First-principles data

BaMgZn$_2$ (R3m, rhombohedral), uniaxial [0001] strain of +1% | HSE06 | density of electronic states g(E) within roughly 0.2 eV on either side of the Fermi level 0.569 states/eV per atom | average band velocity magnitude at E$_F$ 4.955 10⁵ m/s | E$_{strained}$ − E$_{unstrained}$ 0.332 meV atom⁻¹ | uniaxial stress (tension positive) 0.364 GPa
CdGaBiTe (R3m) | r2SCAN | density of electronic states g(E) within roughly 0.2 eV on either side of the Fermi level 0.030 states/eV per atom